HSE06+D3(BJ) predicts that ordered Sn0.5Ge0.5As (Cm) (remark: doubtful: it includes the strain energy of another functional's geometry) has a ΔE_mix vs. C2/m GeAs and C2/m SnAs of 15.28 meV/atom.